First-principles data

When B2Hf3N in P-3m1 is calculated with r²SCAN+SOC, the calculated band gap is 0.00 eV. We ran PET-OMAD-S (machine-learned potential) on Hg5Se3Te4Zn2 in R3m and found that its incompressibility is 46 GPa.